## Pb4SnS3Se2 in I4mm
LDA results
formation enthalpy: -0.55 eV/atom

## C2SiSnV4 in P-6m2, no. 187
r²SCAN results
formation enthalpy: -0.49 eV/atom

## InPd3 in Pm-3m, no. 221, +1% [001] uniaxial strain
LDA results
calculated energy band gap: 0.00 eV

## RuYZn2 in I4/mmm, no. 139
PET-OMAD-S (machine-learned potential) results
frequency of the lowest Γ-point optical mode (negative values denote imaginary frequencies): 122.0 cm^-1

## Pb5SSe3Te in I4mm, no. 107
HSE06 results
average volume per atom: 30.3 Å^3/atom

## L12 Al3Ti in Pm-3m, no. 221
r2SCAN+rVV10 results
average volume per atom: 15.4 Å^3/atom

## AgBTe2 in I-42d, no. 122
SevenNet-l3i5 (machine-learned potential) results
polycrystalline shear modulus in the Voigt-Reuss-Hill approximation: 15.48 GPa
Hill Young's modulus EH: 41.22 GPa
single-crystal elastic constant C11: 58.79 GPa
single-crystal elastic constant C12: 34.33 GPa
single-crystal elastic constant C13: 33.37 GPa
single-crystal elastic constant C33: 48.72 GPa

## ordered PbS0.8Te0.2 in I-4m2, no. 119
GGA-PBEsol results
average volume per atom: 36.9 Å^3/atom

## Cu2ZnSiSe2Te2 in Fmm2, +1% uniaxial strain along [001]
SCAN results
calculated direct gap Eg,dir: 0.376 eV

## Ag2Br4I2Te in I4/m, no. 87
MACE-MPA-0 (machine-learned potential) results
average volume per atom: 38.1 Å^3/atom

## O8SnTi3 in Immm, no. 71
GGA-PBEsol results
calculated energy band gap: 1.73 eV

## ClFRb in I4/mmm, no. 139
SevenNet-0 (machine-learned potential) results
average volume per atom: 26.4 Å^3/atom